crystal & symmetry & system & functional & work function [eV] \\
\hline
Sc$_3$Ir$_2$Cu & #65 & (100) surface plane, thickness t = 6.8 Å & PBEsol & 3.8 \\
CaPt$_2$GeSi & #129 & (100) surface plane, thickness t = 8.5 Å & HSE06 & 4.2 \\
Ca$_4$IrCu & #15 & (001) surface plane, thickness t = 5.3 Å & vdW-DF3-opt1 & 2.7 \\
Ta3WMo2 & P4/mmm & (101) surface, 6.1 Å film & r²SCAN+SOC & 3.9 \\
Hf3ZrCo2 & Pmc21 & (110) surface, 7.6 Å film & r2SCAN & 3.4 \\
Ti5Sn & - & (100) film, about 8 Å thick & HISS & 4.0 \\
Rh3Cu7 & C2/m & (110) surface, 14.1 Å film & r²SCAN+D3(BJ)-ATM & 4.7 \\
NiAs-type PdTe & - & (10-10) surface plane, thickness t = 10.8 Å & r2SCAN & 4.9 \\
Ti$_3$Pd$_3$Ge$_2$Si & - & thin (10-10)-oriented layer, ≈11-Å-thick layer with the outermost Ge substituted by Sn, indices in the ordered crystal's lattice basis & PBEsol & 4.1 \\
Ag$_2$Sn & #139 & (100) surface plane, thickness t = 5.5 Å & PBEsol+D3 & 4.1 \\
Mg$_4$Zr$_5$ & #139 & (100) surface plane, thickness t = 14.1 Å & vdW-DF3-opt1 & 3.5 \\
TbRu2P2 & I4/mmm & (100) surface, 6.0 Å film & HISS & 4.1 \\